Within DFT (LDA), NaSbO2 (space group C2/c) (remark: doubtful: it includes the strain energy of another functional's geometry) is found to have an enthalpy of formation of -1.71 eV per atom.
A neutral chromium antisite on the cadmium site (CrCd) in spinel cadmium thiochromite (28-atom cell) was studied in AM05, where its total spin magnetic moment of the cell equals 28 μ_B and its maximum atom-resolved spin moment equals 3.739 μ_B.